Simulation summary

orthorhombic PbCdSn$_2$Te$_3$Se (Pmmm) by PET-MAD-S 1.6 (machine-learned potential) (remark: doubtful: the cell and its end members may not have kept one structure) -> formation energy referenced to the Pmmm phases of PbCdSn$_2$Se$_4$ and PbCdSn$_2$Te$_4$ 11.12 meV/atom